Calculated properties

[r2SCAN meta-GGA] Ti3PdZn2 (Pmmm), metal: Zn: reductive stability limit versus zinc metal = 0.18 V, gravimetric zinc storage capacity in the initial reduction step = 141 mAh/g, V_ox vs. Zn = 0.18 V, gravimetric capacity from zinc released in the initial oxidation step = 141 mAh/g